Calculations on a vacuum-separated ZrO2 (111) slab containing 5 cation planes and constructed from the non-centrosymmetric orthorhombic structure (space group Pca2_1) (polar axis c, at -1.5% biaxial strain, with 1 × (OH⁻ added on the positive face and H⁺ added on the negative face) per 44 Å² cell) with r2SCAN+rVV10 (remark: not checked against measurements) yield an avg. OH–cation bond length (CN 2, positive polar face) of 2.25 Å and a mean Bader charge on OH bonded to 2 cations at the positive polar face of -0.69 e.
With DD-PBE0, we obtain for a-InGaZnO (In:Ga:Zn = 1:2:1) with one O atom replaced by N (at an O site originally bonded to Ga at 1.82 Å, Ga at 1.85 Å, Ga at 2.09 Å) (remark: a learned potential made the glass; not checked against measurements, and a related check on crystals missed; one site in one model) an energy of reaction of ½N2 with the oxygen vacancy of charge 0 to give a filled site of charge -1 (Fermi level at the bottom of the conduction band, negative if energetically favourable) of -0.28 eV and an energy of reaction of ½N2 with the oxygen vacancy of charge +2 to give a filled site of charge -1 (Fermi level at the bottom of the conduction band, negative if energetically favourable) of -2.32 eV.
Calculations on the gas-phase dissociative ionization e⁻ + Mo(CO)2(CNMe) → Mo(CO)2 + CNMe⁺ + 2 e⁻ (CNMe: methyl isocyanide) with PBE0-D3(BJ)//ωB97X-D3(BJ) (remark: not checked against measurements; a ground state's spin is unsure) yield a minimum energy thermochemically required for the reaction at 0 K of 13.81 eV.
With rev-vdW-DF2, we obtain for CCC on Si-terminated NbSi2(10-12) (remark: this method missed its lab check; the surface itself rearranges) an E_f (vs. CH4(g), H2(g)) of 4.20 eV.
With HSE06 + Boltzmann transport with a constant mean free path, we obtain for TaIr (Pmma) (r2SCAN structure, axes b < c < a) (remark: the same calculation in r2SCAN missed its lab check; a component's sign depends on the scattering that is assumed) a normal Hall coefficient at 295 K (low field along a, negative for n-type conduction) of -0.330 ×10⁻¹⁰ m³/C, an initial slope dρ_H/dB of the ordinary Hall resistivity for B ∥ b at 295 K (negative if electron-like) of 0.190 ×10⁻¹⁰ m³/C, an ordinary Hall coefficient R_0 in the low-field limit (T = 295 K, H ∥ c, negative for electrons) of 0.744 ×10⁻¹⁰ m³/C and an ordinary R_H at 295 K (low-field limit, directional average, negative if electron-like) of 0.202 ×10⁻¹⁰ m³/C.
With B2GP-PLYP-D3(BJ)//ωB97X-D3(BJ), we obtain for the gas-phase dissociative electron attachment e⁻ + WCl5(NHMe) → WCl4(NHMe)⁻ + Cl (remark: not checked against measurements) a minimum energy thermochemically required for the reaction at 0 K of -0.53 eV.
Calculations on interstitial Ru in wurtzite CdS (P63mc) with r2SCAN+rVV10 with HSE06 band edges (remark: a lower state may be missing; a charge may not be stable) yield a highest thermodynamically stable charge state of 3 e.
Calculations on the product complex of the gas-phase ligand exchange NbBr5 + AlH3 → NbHBr4 + AlH2Br (singlet) with PW6B95-D3(BJ)//ωB97X-D3(BJ) (remark: not checked against measurements) yield an enthalpy minus the summed enthalpies of the isolated reactants, all at 298 K of -180.6 kJ/mol.
Calculations on a surface Co atom (bonded to 2 H and 7 Si; 0.3 Å below the adsorbate-free surface's top heavy atom) beside reacted H2 (split into 2 × H (on Co and Si)) on clean CoSi2(111) with the surface stacking sequence Si/Co/Si (coverage 0.91 per nm²) with PBEsol ΔSCF on r2SCAN+rVV10 geometries (remark: its lab check passed, but had no case like this; other products may be lower) yield a Co 2p3/2 BE shift from the substrate signal of 0.08 eV.
With RPBE//rev-vdW-DF2, we obtain for the reaction Al(CH3)2* + TiCl4* → Al(CH3)2Cl* + TiCl3* on Al-terminated γ-TiAl(110) (remark: may include the slab's own magnetism; only an estimate, as no saddle converged) an E_TS − E_IS, with the reactants adsorbed separately as the initial state of 0.41 eV.
With HSE06 ΔSCF on r2SCAN+rVV10 geometries, we obtain for a surface Hf atom (bonded to 7 O; 2.2 Å below the surface's top heavy atom; one of 3 alike) of hydroxylated m-HfO2(-111) with terminal and bridging OH coverages of 2.3 and 2.3 nm⁻² (remark: its lab check passed, but had no case like this; less sure for a transition metal in a compound) a Hf 4f7/2 BE shift from the substrate signal of 0.28 eV.
Calculations on fluorine incorporated in place of oxygen in the amorphous InGaZnO4 network (at an O site originally bonded to Ga at 1.82 Å, In at 2.10 Å, In at 2.11 Å, Fermi level at the conduction band minimum, against ½F2 and ½O2) with r²SCAN (remark: a learned potential made the glass; not checked against measurements; one site in one model) yield an E_f (q = +1) of -1.38 eV.
With r2SCAN-D4/SMD//B3LYP-D4 with 12 explicit outer waters, we obtain for the aqueous equilibrium [Ru(NH3)3(H2O)3]³⁺ + NH3 ⇌ [Ru(NH3)4(H2O)2]³⁺ + H2O (remark: the same calculation in ωB97M-V/SMD missed its lab check; the method's mean absolute error on like measurements is 1.9 log units) a log K for binding at 25 °C of 8.3.
Calculations on a surface Mo atom (bonded to O and 10 Mo, and to Zn of the adsorbate; 1.2 Å below the adsorbate-free surface's top heavy atom) beside intact adsorbed ZnEt2 on Mo(110), with half a layer of O in threefold hollows (2×1) (coverage 0.89 per nm²) with RPBE ΔSCF on r2SCAN+rVV10 geometries (remark: its lab check passed, but had no case like this; at best metastable, as a reacted form is lower) yield a Mo 3d5/2 binding energy (referenced to the Fermi level, calibrated to one measured line) of 227.91 eV and a Mo 3d5/2 BE shift from the substrate signal of 0.01 eV.
Calculations on Fe_{Mo} in 2H-molybdenum(IV) sulfide (P63/mmc) with HSE06 (remark: this method missed its lab check) yield a highest thermodynamically stable charge state of 0.00 e and a minimum stable charge q_min of -2 e.
With optB88-vdW//rev-vdW-DF2, we obtain for Cu* + Al(CH3)3Cl* → Cu(CH3)* + Al(CH3)2Cl* on Al-terminated θ-CuAl2(001) (remark: this method puts whole depositions too far uphill; the surface itself rearranges) a reaction energy at infinite separation of the adsorbed species of -0.31 eV.
With transition-state theory on ωB97M-V//r2SCAN+rVV10, we obtain for the reaction Ge-H* + SiMe3(NMe2) → Ge-SiMe3* + HNMe2 (SiMe3(NMe2) = (dimethylamino)trimethylsilane) on Si0.5Ge0.5(100)-(2×1), with one H on each dimer atom (1.22 nm² cell, gas at 10 Pa) (remark: not checked against measurements; one random arrangement of the alloy) a log10 of the desorption rate constant of the gaseous product in s⁻¹ at 250 °C of 13.0.
Calculations on a freestanding (111) thin film (t = 3.11 nm) of iridium (Ir) (Fm-3m) (14 atomic layers, with 7.8 O atoms/nm² adsorbed in an ordered layer on the top face, 300 K, current along [1-21]) with r²SCAN (remark: not checked against measurements) yield a ballistic conductance divided by width (G_b/W) of 59.4 G₀/nm, a ballistic conductance per unit area of 1.48 ×10¹⁵ S/m², a bulk-normalized ballistic conductance per area of 0.743, a σ/σ_bulk (same constant τ) of 0.577 and a ballistic conductance relative to the clean film along the same crystal direction of 0.873.
With r2SCAN+rVV10, we obtain for tetragonal-phase Hf0.5Zr0.5O2 with space group P42/nmc (clamped to the polar phase's (001) plane at -2% biaxial strain, in its own lowest orientation, one quasi-random Hf16Zr16O64 cell) a mean Bader charge on Hf atoms of 2.74 e, a mean Bader charge on Zr atoms of 2.69 e and a mean Bader charge on O atoms of -1.36 e.
With r²SCAN, we obtain for an O atom (bonded to 2 In, 1 Ga and 1 Zn; 3.62 Å from the defect) at interstitial H (charge -1; as a hydroxyl; nearest metals Ga at 2.4 Å, Ga at 2.5 Å, In at 2.6 Å, Zn at 3.0 Å and In at 3.1 Å) in amorphous mixed oxide of indium, gallium and zinc in the atomic proportions 5:1:3 (remark: such values missed their lab check; a learned potential made the glass; it may ionize in a larger cell; metals trap two of the electrons, and in HSE06 such forms are almost never as stable as charge +1; includes a lasting rearrangement of the glass) an electric quadrupole coupling constant C_Q of the O-17 nucleus of 2.45 MHz and a η (EFG) of 0.88.
With RPBE ΔSCF on r2SCAN+rVV10 geometries, we obtain for a surface Al atom (bonded to 6 Ru and 3 Al, and to S of the adsorbate; level with the adsorbate-free surface's top heavy atom) beside reacted COS (split into CO (on Ru) and S (on Al and Ru)) on bare RuAl(110) surface (coverage 1.00 per nm²) (remark: its lab check passed, but had no case like this; other products may be lower) an Al 2p3/2 BE shift from the substrate signal of 0.67 eV.
Calculations on the reaction Si-O + H2O → Si-OH + H-O of one molecule with one Si-O bond in Y2Si2O7 glass (at one 1.7 Å bond picked for a low product, with the attacked Si bonded to 4 O, and the leaving O to 2 Si and 1 Y at angles of 128° and 139° to the bond) with PBE0-D3(BJ) on r2SCAN+rVV10 geometries (remark: barely checked against measurements; a learned potential made the glass; other bonds change too; probably about 0.2 eV too low, to judge by coupled cluster on molecules; the search is unsure in glasses with a metal; the highest of 3 saddles; the H passes by way of another atom) yield a transition-state energy relative to the gas-phase molecule and pristine glass of 1.28 eV.
With RPBE//rev-vdW-DF2, we obtain for CH2NC adsorbed on the W (110) facet (remark: the same calculation in rev-vdW-DF2 missed its lab check) a reaction energy to form it from the gases CH4, NH3 and H2 of 2.85 eV.
With ωB97X-D3(BJ), we obtain for gaseous RuBr3⁻ (quintet, anion of: ruthenium tribromide) a q_Hirshfeld(Ru) of 0.25 e, a partial charge per Br atom (Hirshfeld) of -0.42 e, a spin population (Hirshfeld) of the ruthenium atom of 3.26 and a Hirshfeld spin population on each Br atom of 0.25.